Simulation summary

| Compound | System | Theory | Remark | log10 of the first-order rate constant for reaction of the adsorbed species, in s⁻¹, at 250 °C |
|---|---|---|---|---|
| amorphous SiO2 with 4.1 OH per nm² | reaction Ru(tmm)(CO)3 → Ru(tmm)(CO)2* + CO (Ru(tmm)(CO)3 = tricarbonyl(trimethylenemethane)ruthenium) at a full inhibitor layer of tris(dimethylamino)(methyl)silane (bound by SiMe(NMe2)3 + H* → SiC5H15N2* + C2H7N; 1.4 per nm²), less one molecule per cell,, 1.45 nm² cell, gas at 10 Pa | transition-state theory on rev-vdW-DF2//r2SCAN+rVV10 | not checked against measurements; an unconfirmed saddle; one patch of a glass that a learned potential made; the slab has a lower form; with estimated vibrations | -5.9 |